An atomically thin sheet of HfZrTaS6 (+2.4% biaxial strain in its plane) was studied in r²SCAN, where its D(E) averaged from about 0.2 eV below to about 0.2 eV above EF equals 0.404 states/eV per atom, its E_strained − E_unstrained equals 13.35 meV/atom and its avg. in-plane σ2D (tension > 0) equals 2.328 N/m.
Within GGA-PBEsol, AuLi2 (Immm) is found to have a D(E) averaged from about 0.2 eV below to about 0.2 eV above EF of 0.277 states/eV per atom, a ⟨vF⟩ of 7.969 10⁵ m/s, a Hill-averaged shear modulus GH of 19.11 GPa, a Young's modulus E in the Hill approximation of 50.90 GPa, a Poisson's ratio (Voigt–Reuss–Hill average) of 0.332 and a longitudinal acoustic velocity (polycrystalline average) of 3.106 km/s.
Within GGA-PBEsol, Ni3S4 (C2/m) is found to have a D(E) averaged from about 0.2 eV below to about 0.2 eV above EF of 0.569 states/eV per atom.
Within r²SCAN, TiSe2 (P4_2/mnm) is found to have a D(E) averaged from about 0.2 eV below to about 0.2 eV above EF of 0.131 states/eV per atom.
Within r2SCAN+rVV10, Mn3Fe2Ni2 (R3m) is found to have a D(E) averaged from about 0.2 eV below to about 0.2 eV above EF of 1.485 states/eV per atom.
Within GGA-PBEsol, YZnSn (P6_3/mmc) (+0.5% biaxial strain in the (0001) plane) is found to have a D(E) averaged from about 0.2 eV below to about 0.2 eV above EF of 0.457 states/eV per atom, an E_strained − E_unstrained of 0.586 meV/atom and a mean in-plane normal stress in the tension-positive convention of 0.676 GPa.
Hf4Si2CN (P-3m1) was studied in GGA-PBEsol, where its D(E) averaged from about 0.2 eV below to about 0.2 eV above EF equals 0.330 states/eV per atom, its Hill-averaged shear modulus GH equals 113.6 GPa, its Young's modulus E in the Hill approximation equals 282.0 GPa, its C11 equals 299.1 GPa, its C12 equals 98.11 GPa and its C13 equals 131.2 GPa.
Within BEEF-vdW, Co2Ti3Ge4 (C2/m) is found to have a D(E) averaged from about 0.2 eV below to about 0.2 eV above EF of 0.674 states/eV per atom.
Nb4GaC2 (R-3m) (+2% uniaxial strain along [11-20], other dimensions held) was studied in GGA-PBEsol, where its D(E) averaged from about 0.2 eV below to about 0.2 eV above EF equals 0.413 states/eV per atom, its E_strained − E_unstrained equals 6.439 meV/atom and its stress along the uniaxial loading direction (positive for tension) equals 7.116 GPa.
Zr2Pb (I4/mcm) was studied in GGA-PBEsol, where its D(E) averaged from about 0.2 eV below to about 0.2 eV above EF equals 0.543 states/eV per atom.
LuGe (Cmcm) (on the lattice of YGe) was studied in r2SCAN+SOC, where its D(E) averaged from about 0.2 eV below to about 0.2 eV above EF equals 0.435 states/eV per atom and its ⟨vF⟩ equals 5.340 10⁵ m/s.
SrAs (C2/m) was studied in HSE (remark: doubtful: the average over energy may be far from the value at the Fermi level itself, and can even change the other way), where its D(E) averaged from about 0.2 eV below to about 0.2 eV above EF equals 0.335 states/eV per atom.